{"formula": "an As vacancy near the interface of Al2O3 on Ga-terminated GaAs(001)", "case": "1.7 Å into the GaAs from interface 1, the upper cation-terminated (001) face of GaAs against Al2O3, at a site bonded to 4 Ga", "xc": "HISS", "remark": "one site in one model; shallow levels aren't counted; the defect moves or rebonds away from this site; includes a wider rearrangement of the stack; a lower state of another sort isn't counted", "preferred charge state in the p-type limit (Fermi level at the GaAs VBM) [e]": 1, "charge state with the lowest formation energy for EF at the CBM of GaAs [e]": -3}